Calculated properties

Calculations on an atomically thin sheet of Bi2Te2Se with DFT (PBEsol) yield an ionization energy of 5.4 eV.

With r2SCAN meta-GGA, we obtain for an atomically thin sheet of HfZrS4 an ionization energy of 6.8 eV.

With DFT (PBE), we obtain for an atomically thin sheet of NbWReS6 (under an in-plane biaxial strain of +3.6%) an ionization energy of 5.5 eV.

Calculations on an atomically thin sheet of SnO (under an in-plane biaxial strain of +1%) with DFT (PBE) yield an ionization energy of 5.2 eV.

With DFT (PBEsol), we obtain for an atomically thin sheet of Cd3Pb2SiCl18 an ionization energy of 7.6 eV.

Calculations on an atomically thin sheet of Bi2Te3 with HSE06 hybrid DFT yield an ionization energy of 5.7 eV.

Calculations on an atomically thin sheet of InTe with DFT (PBEsol) yield an ionization energy of 5.0 eV.

With HSE03, we obtain for an atomically thin sheet of PtSe2 an ionization energy of 6.1 eV.